According to LDA, the TiCoNiSi6(100) surface (I4mm) (film thickness 7.2 Å) has a work function of 4.93 eV.